First-principles data

Within r2SCAN meta-GGA, a Zn atom (bonded to 4 O; 2.21 Å from the defect) at an O vacancy holding one H (charge +1; as H on metal; the missing O was bonded to 1 In, 1 Ga and 1 Zn; nearest metals Ga at 1.9 Å, In at 2.1 Å, Zn at 2.2 Å, Ga at 3.5 Å and Zn at 3.6 Å) in a-In–Ga–Zn–O with cation ratio In:Ga:Zn = 1:4:1 (remark: not checked against measurements; a learned potential made the glass; without the cell's charged background, about 0.2 eV higher per unit of positive charge; with the core hole its sign may differ) is found to have an initial-state Zn 1s binding-energy shift (relative to its element's mean in the defect-free film) of 0.12 eV and an initial-state Zn 1s binding-energy shift (relative to the same atom without the defect) of 0.64 eV.